| compound | space group | case | theory | result |
|---|---|---|---|---|
| monoclinic GaIn3N4 | C2/m | - | PBEsol | calculated energy gap 0.2 eV |
| cubic TiTcPtAl | F-43m | - | MS2 | E_form -0.9 eV per atom |
| monoclinic In5GaAs2Sb4 | Pm | under uniaxial strain of +1% in the [010] direction | PBEsol | volume 25 Å^3/atom |
| Al2TeSe | P63mc | - | rev-vdW-DF2 | wavenumber of the lowest-lying optical phonon at the Brillouin zone centre (negative if imaginary) 17.86 cm⁻¹ |